Simulation summary

- zinc-blende InP (space group F-43m), interstitial P, charge 0, spin 1/2, about Cs symmetry, nucleus: P with 4 In at 2.55 to 2.58 Å, 3.4 Å from the atom with the most spin, mean of 2 alike: r2SCAN on HSE06 geometries spin-up minus spin-down electron count in the atom's Voronoi cell 0.022 electrons
- gaseous TiCl3, name: titanium trichloride: B2GP-PLYP-D3(BJ)//ωB97X-D3(BJ) (remark: not checked against measurements) adiabatic ionization energy 8.76 eV, vertical electron affinity 1.55 eV, adiabatic EA 2.00 eV, anion VDE 2.48 eV
- the gas-phase reaction ZnMe(NHtBu) → ZnMe + NHtBu: PBE0-D3(BJ) (remark: not checked against measurements) bond strength as the dissociation enthalpy at T = 298 K 311.8 kJ mol⁻¹, ΔS(298 K, 1 bar) for the reaction 158 J/(mol K)
- gas-phase dissociation MoCp2Cl⁻ → MoCpCl + Cp⁻: ωB97M-V//ωB97X-D3(BJ) (remark: not checked against measurements) dissociation energy at 0 K 2.87 eV
- Nb (space group Im-3m), Si migration by the interstitial mechanism: r2SCAN meta-GGA (remark: this method missed its lab check) energy of the highest transition state relative to the substitutional impurity 2.78 eV
- amorphous mixed oxide of indium, gallium and zinc in the atomic proportions 4:1:1, O atom (bonded to 2 In and 2 Zn; 3.64 Å from the defect) at an O vacancy holding two H (charge +2; as one H on metal and a hydroxyl; the missing O was bonded to 3 In and 1 Zn; nearest metals Zn at 1.9 Å, In at 2.1 Å, In at 2.2 Å, In at 2.4 Å and In at 3.6 Å): r2SCAN meta-GGA (remark: not checked against measurements; a learned potential made the glass; without the cell's charged background, about 0.2 eV higher per unit of positive charge; with the core hole its sign may differ) ΔEB(O 1s, initial state) with respect to the pristine-film O average 0.04 eV, initial-state ΔBE(O 1s) vs. the same atom without the defect 0.21 eV
- TiN (space group Fm-3m), in biaxial tension in (100), equal strains in the plane, free along its normal: r2SCAN meta-GGA (remark: past the first instability in r2SCAN) energy relative to the unstrained crystal at 6% in-plane biaxial strain 117.8 meV per atom, energy relative to the unstrained crystal at 8% in-plane biaxial strain 194.0 meV per atom, energy relative to the unstrained crystal at 10% in-plane biaxial strain 281.4 meV per atom, energy relative to the unstrained crystal at 12% in-plane biaxial strain 377.4 meV per atom, energy relative to the unstrained crystal at 14% in-plane biaxial strain 478.8 meV per atom, energy relative to the unstrained crystal at 16% in-plane biaxial strain 582.9 meV per atom
- bare W(110), inhibitor layer of benzaldehyde (bound by benzaldehyde → C7H5O* + ½ H2), 1.48 nm² cell: RPBE//r2SCAN+rVV10 (remark: r2SCAN+rVV10 missed its lab check on layers' densities and losses) stepwise reaction energy per added molecule for a coverage increase from 0 to 0.7 molecules/nm² -1.61 eV, stepwise reaction energy per added molecule for a coverage increase from 0.7 to 1.3 molecules/nm² -1.65 eV, stepwise reaction energy per added molecule for a coverage increase from 1.3 to 2 molecules/nm² -0.72 eV, stepwise reaction energy per added molecule for a coverage increase from 2 to 2.7 molecules/nm² 0.47 eV
- Zn-Si co-doped wurtzite GaN with 8.33% Zn and 8.33% Si on the cation sites, (0001) film at -2% biaxial strain, one quasi-random Ga40Zn4Si4N48 cell, single domain: DFT-LDA (remark: not checked against measurements) piezoelectric stress constant e33 0.57 C m⁻², piezoelectric stress constant e31 -0.68 C m⁻², piezoelectric stress constant e15 -0.42 C m⁻², effective thin-film piezoelectric coefficient e31,f -0.83 C m⁻²
- amorphous InGaZnO4 cooled from the melt at 270 K/ps, O atom (bonded to 2 In, 1 Ga and 1 Zn; 2.89 Å from the defect) at an O vacancy holding one H (charge +1; as H on metal; the missing O was bonded to 2 In, 1 Ga and 1 Zn; nearest metals In at 2.0 Å, Zn at 2.2 Å, In at 2.8 Å, Ga at 3.3 Å and Ga at 3.5 Å): LAK on r2SCAN geometries (remark: such values missed their lab check; a learned potential made the glass; includes a lasting rearrangement of the glass; the sign means little, as η is near 1) oxygen-17 quadrupolar coupling C_Q 2.65 MHz
- otherwise Cl-covered Si(001)-2×1, reaction GeH3CH3(g) → GeH2CH3* + H* (dissociative adsorption) at the two atoms of one dimer (bare Si and bare Si), 2.36 nm² cell: HSE06-D3(BJ)//r2SCAN+rVV10 with a CCSD(T) cluster correction (remark: r2SCAN+rVV10 missed its lab check on barriers) energy barrier measured from the adsorbed state 0.38 eV, transition state energy with respect to the isolated reactants -0.42 eV, reverse reaction barrier 2.27 eV
- amorphous indium gallium oxide with an atomic In:Ga ratio of 1:5, O atom (bonded to 1 In and 2 Ga; 2.50 Å from the defect) at an O vacancy holding one H (charge -1; as H on metal; the missing O was bonded to 1 In and 3 Ga; nearest metals Ga at 1.5 Å, Ga at 2.1 Å, Ga at 2.1 Å, In at 2.3 Å and In at 3.5 Å): HSE06 on r2SCAN geometries (remark: such values missed their lab check; a learned potential made the glass; metals trap two of the electrons, and in HSE06 such forms are almost never as stable as charge +1) oxygen-17 quadrupolar coupling C_Q 3.51 MHz
- the (433) twin boundary in C11b WSi2: r2SCAN meta-GGA (remark: not checked against measurements) grain boundary energy 1.852 J m⁻², excess volume per unit area 0.25 Å
- dissociative electron capture by gaseous CF3CH=CHCF3 to yield CF3CHCHCF2 and F⁻, parent molecule: (E)-1,1,1,4,4,4-hexafluoro-2-butene: PBE0-D3(BJ)//ωB97X-D3(BJ) (remark: not checked against measurements) thermodynamic threshold (T = 0 K) 1.33 eV
- Cl_O in amorphous In-Ga oxide (In:Ga = 3:1), at an O site originally bonded to Ga at 1.93 Å, In at 2.14 Å, In at 2.16 Å, In at 2.27 Å, Fermi level at the conduction band minimum, against ½Cl2 and ½O2: r2SCAN meta-GGA (remark: a learned potential made the glass; not checked against measurements; one site in one model) formation energy at charge +1 2.09 eV
- the reaction CH2N* → HCN* + H* on Si-terminated C54-TiSi2(111): RPBE//rev-vdW-DF2 (remark: not checked against measurements) ΔE_rxn (species adsorbed separately) 0.32 eV
- Ni(cyclo[CCHCHCHCH])Cp adsorbed on Ni(111): RPBE//rev-vdW-DF2 (remark: the same calculation in rev-vdW-DF2 missed its lab check) formation energy E_f with respect to solid nickel and gaseous CH4 and H2 13.18 eV
- gas-phase reaction SiH3OCH(CH3)2 → CH3CHCH2 + SiH3OH: rev-vdW-DF2//PBE0-D3(BJ) (remark: the same calculation in ωB97M-V missed its lab check on main-group barriers) enthalpy barrier at 298 K for one step 212.5 kJ mol⁻¹
- amorphous Zr2Al2O7 network, reaction Zr-O + HF → Zr-F + H-O of one molecule with one Zr-O bond, at one 2.03 Å bond picked for a low transition state, with the attacked Zr bonded to 7 O, and the leaving O to 1 Al and 2 Zr at angles of 104° and 129° to the bond: PBE0-D3(BJ) on r2SCAN+rVV10 geometries (remark: a learned potential made the glass; the molecule falls apart with no barrier; the attacked bond doesn't fully break) theoretical Γ-point band gap of the product supercell 5.76 eV
- P63mc 4H-SiC with 1.56% substitution of Si by Ge (7.6×10²⁰ cm⁻³), periodic array of neutral dopants, site beside 4 C (hexagonal), at the undoped r2SCAN lattice, site symmetry 3m: r2SCAN meta-GGA (remark: not checked against measurements; another form is close in energy, and other methods may prefer it) avg. NN bond length at the Ge atom 1.959 Å, length of the shortest bond to germanium 1.957 Å, d_max(Ge–NN) 1.966 Å, shift of Ge away from its nominal lattice site 0.00 Å, average nearest-neighbor distance of the replaced atom in the undoped crystal 1.888 Å, average relative change in lattice parameter for an unconstrained cell 0.077 %
- the gas-phase dissociative electron attachment e⁻ + GaF2(OH) → GaF(OH) + F⁻: ωB97M-V//ωB97X-D3(BJ) (remark: not checked against measurements) thermodynamic threshold (T = 0 K) 1.85 eV
- MnP-type nickel monosilicide (space group Pnma, orthorhombic), Cd replacing Ni: RPBE (remark: not checked against measurements) relaxation volume 13.7 Å^3, rate of change of formation energy with (001) in-plane biaxial tensile strain -185 meV/%, dE_f/dε (uniaxial stress ∥ [100], tensile ε > 0) -36 meV/%
- c-boron nitride, B monovacancy, charge -1, spin 1, about Cs symmetry, nucleus: B with 4 N at 1.49 to 1.58 Å, 3.06 Å from the atom with the most spin: PBEsol on HSE06 geometries (remark: not a gapped ground state in this method) ¹¹B isotropic HFCC -4.37 MHz, ¹¹B anisotropic hyperfine constant b (A∥ = a + 2b) 0.82 MHz, ¹¹B quadrupolar coupling constant CQ -0.83 MHz, spin-up minus spin-down electron count in the atom's Voronoi cell -0.001 electrons
- adsorbed H2S on 4H-SiC(0001):H with every surface Si site bearing one H, coverage 1.02 per nm², intact: RPA@PBEsol//r2SCAN+rVV10 (remark: not checked against measurements) ΔE_ads (negative means binding) -0.08 eV
- formation of [Sn(NH3)2(H2O)2]²⁺ from [Sn(NH3)(H2O)5]²⁺ and NH3 with release of 3 H2O in aqueous solution: ωB97M-V/SMD//B3LYP-D4 with 12 explicit outer waters (remark: this method missed its lab check; the method's mean absolute error on like measurements is 1.8 log units) log stability constant (log₁₀ K) at 25 °C 6.3, standard free energy of reaction (ΔG°_r, 25 °C) -36.1 kJ mol⁻¹
- clean β-Ga2O3(010) surface, ligand transfer O* + NbF5 → O-NbF4* + F*, which hands F to a top Ga atom (originally bonded to 3 O), 1.37 nm² cell: HSE06-D3(BJ)//r2SCAN+rVV10 (remark: not checked against measurements; a higher saddle may lie on the way; a ligand has nearly transferred in the adsorbed state; the saddle may be that of another motion; the surface is metastable, as it has a lower form) energy barrier from the adsorbed state 0.17 eV
- H interstitial in amorphous In-Ga-Zn-O (In:Ga:Zn = 5:1:3), charge +1, as a hydroxyl whose O is bonded to In at 2.12 Å, In at 2.25 Å, In at 2.44 Å, with the next O 1.46 Å from H: r2SCAN meta-GGA (remark: a learned potential made the glass; this method's wavenumbers just missed their lab check) ν_O-H (harmonic) 2246 cm-1, d_O-H 1.042 Å, H Bader charge 0.62 e
- β-Si3N4 (space group P63/m), Ge on Si's site next to a vacancy of N, charge -3, on the N site with 3 Si at 1.73 to 1.74 Å, atom: Si with 3 N at 1.76 to 1.81 Å and 1 Ge at 2.36 Å, 1.7 Å from the defect: r2SCAN meta-GGA ground-state Bader charge of Si 2.02 e, Δq_Bader(Si) relative to the pristine bulk -1.09 e
- a-Ta2O5 with an OH site density of 4.7 sites/nm², reaction O-H* + HfCl4 → O-HfCl3* + HCl at a full inhibitor layer of ethanol (bound by EtOH + OH* → C2H5O* + H2O; 4.7 per nm²), less one molecule per cell,, 1.27 nm² cell: r2SCAN+rVV10 (remark: not checked against measurements; one patch of a glass that a learned potential made; the slab has a lower form) TS energy relative to separated reactants -1.06 eV, reaction barrier from the adsorbed state 0.31 eV, ETS(inhibited) − ETS(uninhibited), each at its best site 0.32 eV, reaction energy from the separated reactants to the adsorbed products -1.53 eV, ΔE_rxn (separated reactants → separated products) -1.45 eV
- asymmetric 50.1° grain boundary (2 -3 0)/(-2 8 -7) (Σ39) in fcc Cu: r2SCAN + Landauer transport (remark: this method missed its lab check; a lower structure may exist; a form of nearly equal energy has another resistance) AR 0.228 fΩ m², average reflection probability R 21.0 %, Landauer conductance per unit cross-sectional area 0.9196 ×10¹⁵ S/m²
- gas-phase reaction e + CuHF → CuF + H⁺ + 2e: CCSD(T)//ωB97X-D3(BJ) (remark: not checked against measurements) thermodynamic threshold (T = 0 K) 15.41 eV
- gaseous MoBr2, name: molybdenum dibromide: binary-encounter-Bethe (BEB) theory on Hartree-Fock orbitals with an ωB97M-V threshold (remark: not checked against measurements; Hartree-Fock's electronic state may differ from DFT's) σ_ion (total, electron impact, 10 eV) 0.116 Å², σ_ion (total, electron impact, 12 eV) 0.736 Å², σ_ion (total, electron impact, 15 eV) 2.98 Å², σ_ion (total, electron impact, 20 eV) 6.34 Å², σ_ion (total, electron impact, 30 eV) 10.1 Å², σ_ion (total, electron impact, 50 eV) 12.5 Å²